{"compound": "free-standing (001) slab of monoclinic (P21/c) HfO2 with 6 cation layers", "system": "2 O per face in a 26 Å² surface unit cell, each replaced with 2 F", "method": "PBEsol on r2SCAN+rVV10 geometries", "remark": "not checked against measurements", "γ_surf (mean of both faces, relative to the crystal and free HF and H2O at 0 K) [J/m²]": -0.9, "formation energy relative to bulk monoclinic P21/c and gas-phase HF and H2O at 0 K [meV per cation]": -245.6, "ΔE_rxn per O exchanged for 2 F (clean-slab reference, HF consumed, H2O formed, negative if favored) [eV]": -2.135, "absolute vacuum-level difference between the two surfaces [eV]": 0.00}